{"compound": "rhombohedral Ga₂Al₂SbAs₃", "space_group": "R3m", "method": "PET-MAD-S 1.6 (machine-learned potential)", "bulk modulus [GPa]": 63}
{"compound": "trigonal ordered Ge₀.₂Si₀.₈C", "space_group": "P3m1", "method": "PET-OMat-S (machine-learned potential)", "bulk modulus [GPa]": 200}
{"compound": "trigonal NbTa₅C₆", "space_group": "P3̄m1", "method": "PET-OMAD-S (machine-learned potential)", "bulk modulus [GPa]": 302}
{"compound": "cubic MnCo", "space_group": "Pm3̄m", "method": "LDA", "bulk modulus [GPa]": 247}
{"compound": "wurtzite CdO", "space_group": "P63mc", "method": "rev-vdW-DF2", "bulk modulus [GPa]": 97, "observed": "CdO (monteponite, Fm-3m): bulk modulus = 148 GPa (298 K, isothermal, K' fixed at 4)"}
{"compound": "orthorhombic InGaAsBi", "space_group": "Pmm2", "method": "RPBE", "bulk modulus [GPa]": 37}
{"compound": "Cu3Au-type PtCu₃", "system": "with the lattice vectors of PtNi₃", "method": "PBE", "bulk modulus [GPa]": 227}
{"compound": "hexagonal Ni₂Cu₃Al₃", "space_group": "P6̄m2", "method": "MACE-MPA-0 (machine-learned potential)", "bulk modulus [GPa]": 130}
{"compound": "CsCl-type ZnTi", "method": "PBEsol", "bulk modulus [GPa]": 126}
{"compound": "orthorhombic Ca₃SnSe₄", "space_group": "Pmmm", "method": "PBEsol", "bulk modulus [GPa]": 52}
{"compound": "Sc2GeSiO7", "space_group": "Cm", "method": "SevenNet-l3i5 (machine-learned potential)", "bulk modulus [GPa]": 147}
{"compound": "rhombohedral Ga₅N₄As", "space_group": "R3m", "method": "PET-OMat-S (machine-learned potential)", "bulk modulus [GPa]": 124}